Computed values

crystal & symmetry & system & theory & remark & result & experimental value \\
\hline
rock-salt sodium bromide & Fm$\bar{3}$m & - & PBEsol & - & K$_{0}$ 22 GPa & bulk modulus 19.9 GPa (NaCl structure, 298 K, adiabatic) \\
AsAuCs$_{2}$ & Cmcm & at 8 GPa & r2SCAN & - & calculated minimum vertical band gap 0.875 eV & - \\
HfO$_{8}$Zr$_{3}$ & C222 & - & PET-MAD-S 1.6 (machine-learned potential) & - & Hill shear modulus 29.38 GPa; Young's modulus E in the Hill approximation 83.50 GPa; VRH Poisson's ratio 0.421; longitudinal wave velocity of the polycrystalline aggregate 6.197 km s⁻¹; shear sound speed (polycrystalline) 2.288 km s⁻¹; Debye temperature Θ$_{D}$ from the average sound velocity 318.6 K & - \\
NbV5 & P-3m1 & - & r2SCAN & doubtful & Drude plasma frequency for light polarized in the basal plane 5.558 eV & - \\
Al$_{2}$GaInN$_{4}$ & C2/m & at 2.5 GPa & evGW@r²SCAN & - & calculated minimum vertical band gap 3.814 eV & - \\
LaPt3Ga4 & P4/mmm & - & N12 & - & average volume per atom 18.6 Å³/atom & - \\
Bi2O2Se & I4/mmm & at 10 GPa & r2SCAN & - & K$_{0}$ 132 GPa & - \\
Ge$_{3}$Si & P$\bar{4}$m2 & - & optPBE-vdW & - & calculated minimum vertical band gap 0.275 eV & - \\
AlAs$_{2}$Ga$_{2}$Sb & Cm & - & r2SCAN & - & ρ$_{calc}$ 4.899 g/cm³; mean NN distance 2.487 Å; unit-cell parameter a 13.66 Å; cell length b 4.122 Å; cell length c 5.825 Å; angle between the a and c axes of the conventional cell 115.2 deg & - \\
AlCuMn & P4/nmm & - & SCAN & - & DOS near E$_{F}$ (about ±0.2 eV) 0.632 states/eV per atom & - \\
Ti2HfZn & I4/mmm & - & r2SCAN & - & ρ$_{calc}$ 8.118 g/cm³; mean NN distance 2.840 Å; unit-cell parameter a 4.016 Å; cell length c 8.613 Å; average Hf-site bond length (12 nearest neighbors) 2.909 Å & - \\
BePbSb$_{2}$ & I$\bar{4}$2d & - & SCAN & - & average volume per atom 28.8 Å³/atom & - \\
Se$_{3}$Si$_{2}$ & R$\bar{3}$m & - & LDA & - & ΔH$_{f}$ -0.25 eV atom⁻¹ & - \\
Ag2Ga2TeSe3 & C2 & - & HISS & - & calculated E$_{g}$ 1.83 eV & - \\
Mo$_{4}$TaW$_{3}$ & Pmmm & - & r2SCAN & - & ρ$_{calc}$ 14.50 g/cm³; mean NN distance 2.733 Å; unit-cell parameter a 3.181 Å; cell length b 4.482 Å; cell length c 8.969 Å; average W-site bond length (8 nearest neighbors) 2.743 Å & - \\
α-quartz silicon(IV) oxide & P3$_{2}$21 & - & PBEsol & - & lowest q = 0 optical phonon frequency ν$_{opt}$ (minus sign if imaginary) 121.4 cm-1; directionally averaged lattice thermal conductivity κ$_{L}$ at 300 K 5.223 W/m-K; basal-plane (⊥ c) lattice thermal conductivity at T = 300 K 4.139 W/m-K; lattice contribution to the c-axis thermal conductivity at 300 K 7.392 W/m-K; lattice thermal conductivity (κ$_{xx}$ + κ$_{yy}$ + κ$_{zz}$)/3 at 300 K with one isotope per element 5.234 W/m-K & thermal conductivity 8.8 W/(m K) (quartz, 283 K), thermal conductivity 6.5 W/(m K) (low quartz, single crystal, in the basal plane, 298 K), thermal conductivity 11.1 W/(m K) (quartz, single crystal, along c, 311 K, high vacuum apparatus) \\
hafnium molybdate & P$\bar{3}$m1 & -1.2% biaxial strain in the (0001) plane & HSE06+D3 & without LO-TO splitting & highest optical phonon frequency at Γ 1065 cm-1 & - \\
BeCd$_{2}$Te$_{3}$ & Cc & - & LDA & - & average volume per atom 28.7 Å³/atom & - \\
Br$_{5}$Cd$_{4}$Cl$_{3}$ & Pm & - & rVV10 & - & Hill shear modulus 9.99 GPa; Young's modulus E in the Hill approximation 26.19 GPa; highest zone-center phonon frequency of the computed cell 207.4 cm-1; ΔH$_{mix}$ relative to CdBr$_{2}$ (R$\bar{3}$m) and CdCl$_{2}$ (R$\bar{3}$m) 3.368 meV atom⁻¹; VRH Poisson's ratio 0.311 & - \\
Br$_{6}$CdCs$_{2}$Mg & Fm$\bar{3}$m & - & PBEsol & - & relative permittivity ε$_{r}$ (electronic contribution, averaged over directions) 3.836; polarization-averaged long-wavelength refractive index 1.958; optical anisotropy Δn (n$_{e}$ − n$_{o}$) 0.000 & - \\
Br$_{2}$Li$_{4}$O & I4/mmm & - & HSE06 & - & unit-cell parameter a 3.903 Å; cell length c 13.80 Å; ρ$_{calc}$ 3.218 g/cm³; mean NN distance 2.155 Å & - \\
CdO$_{3}$Sr$_{2}$ & P$\bar{3}$m1 & - & HSE06 & - & calculated minimum vertical band gap 3.803 eV & - \\
YbPdLi4 & F-43m & - & r2SCAN & - & ΔH$_{f}$ -0.08 eV atom⁻¹ & - \\
Pb$_{2}$Se$_{4}$SnZn & Pm & - & PBEsol & - & average volume per atom 30.0 Å³/atom & - \\
AsGa$_{2}$P & P2$_{1}$/m & - & GAM & - & ΔH$_{f}$ -0.19 eV atom⁻¹ & - \\
GeSi5C6 & Pmm2 & - & PET-OMAD-S (machine-learned potential) & - & Hill shear modulus 166.2 GPa; Young's modulus E in the Hill approximation 393.3 GPa; VRH Poisson's ratio 0.183; Vickers hardness (empirical model) 25.10 GPa; longitudinal wave velocity of the polycrystalline aggregate 10.73 km s⁻¹; shear sound speed (polycrystalline) 6.680 km s⁻¹ & - \\
AlInN$_{3}$Sc & P3m1 & -2.25% uniaxial strain along [1-100], other dimensions held & HSE12 & - & calculated minimum vertical band gap 3.777 eV & - \\
Cd$_{4}$Hg$_{2}$S$_{3}$Se$_{2}$Te & Cm & - & HSE06 & - & calculated E$_{g}$ 0.72 eV & - \\
TaNbCuAl3 & R3m & -2% uniaxial strain along [1-100] & PBEsol & - & average volume per atom 14.6 Å³/atom & - \\
silicon(IV) chloride & I$\bar{4}$2m & - & rev-vdW-DF2 & - & calculated minimum vertical band gap 5.540 eV & - \\
InTi$_{2}$W & P4/mmm & - & WC & - & ΔH$_{f}$ -0.21 eV atom⁻¹ & - \\
FrNbS$_{4}$Tl$_{2}$ & I$\bar{4}$2m & +1.6% uniaxial strain along [110], other dimensions held & r2SCAN & without LO-TO splitting & highest optical phonon frequency at Γ 416 cm-1 & - \\